1. CaCl₂, 2D sheet, bilayer, one layer rotated by 180°, Cl directly above Cl: optB88-vdW ionisation energy 8.2 eV
2. Li₄BaNaSi₂ in Pmm2, superlattice with 1/1 periodicity: PET-MAD-S 1.6 (machine-learned potential) bulk modulus K 27 GPa
3. α-CsSnI₃ in Pm-3m: PET-OMat-S+D3(BJ) (machine-learned potential) formation energy per atom -1.2 eV per atom
4. FeMo in P4/nmm, superlattice with 2/2 periodicity: PBE (remark: not the ground state) directionally averaged resistivity–mean free path product 7.730 10⁻¹⁶ Ω m², in-plane ρλ product 7.726 10⁻¹⁶ Ω m², out-of-plane (c-axis) ρλ product 7.736 10⁻¹⁶ Ω m²
5. Co₂Pd₂GeSi₃ in Pm: PBEsol formation energy per atom -0.6 eV per atom
6. V₄Ga₂PN in P-6m2, superlattice with 2/2 periodicity: PBE volumetric mass density 6.060 g/cm3, avg. NN distance rNN 2.283 angstrom, lattice parameter along the a axis 3.102 angstrom, cell parameter along the c axis 25.53 angstrom, avg. distance from N to its 6 NNs 2.029 angstrom, avg. distance from P to its 6 NNs 2.270 angstrom
7. Mg₃In₃Ge₂ in Pm: PET-MAD-S 1.6 (machine-learned potential) bulk modulus K 43 GPa
8. AsSbSe2Te, sheet, two layers, parallel, Se over Se: PBE+D3(BJ) (remark: doubtful) ionisation energy 5.3 eV